Calculated properties

ZrFe<sub>2</sub>P<sub>2</sub> (No. 139)
functional: r2SCAN meta-GGA
B: 202 GPa

Sc<sub>2</sub>RuAl<sub>3</sub> (No. 194)
functional: r2SCAN meta-GGA
B: 118 GPa

CaZrGe<sub>2</sub>O<sub>7</sub> (No. 5)
functional: r2SCAN meta-GGA
B: 125 GPa

C<sub>40</sub>H<sub>24</sub>F<sub>4</sub>N<sub>2</sub>O<sub>8</sub>Ru<sub>2</sub> (No. 2)
functional: r2SCAN+rVV10
B: 9.2 GPa

LiRaAs (No. 194)
functional: r2SCAN+rVV10
B: 37.0 GPa

Ti2IrPdGa2 (P-6m2)
functional: r2SCAN meta-GGA
B: 153 GPa

lithium indium tungstate (No. 15)
functional: r2SCAN meta-GGA
B: 98.2 GPa

Ti<sub>2</sub>NiGe<sub>2</sub> (No. 12)
functional: r2SCAN meta-GGA
B: 153 GPa

HfCoBC (No. 129)
functional: r2SCAN meta-GGA
B: 251 GPa

C10H10ClNO4 (P21/m)
functional: r2SCAN+rVV10
B: 14.0 GPa

Zn<sub>2</sub>Te<sub>2</sub>O<sub>7</sub> (No. 1)
functional: r2SCAN meta-GGA
B: 62.1 GPa

Er4I5 (C2/m)
functional: r2SCAN+rVV10
B: 26.1 GPa